Compound  Symmetry  System  Functional  Remark  Density of states within about 0.2 eV of the Fermi level [states/eV per atom]
LaPdGa$_{2}$Si  Imm2  (010) slab, slab thickness = 12.6 Å  r2SCAN meta-GGA  -  0.381
ScHf$_{3}$Pt$_{2}$  Pmc2$_{1}$  (110) slab, slab thickness = 7.9 Å  HSE06 hybrid DFT  -  0.534
Cu$_{5}$In  Cmmm  (100) slab, slab thickness = 3.8 Å  r2SCAN meta-GGA  doubtful  0.293
TiTaSi  P4/nmm  (100) slab, slab thickness = 10.7 Å  DFT (PBEsol)  -  0.836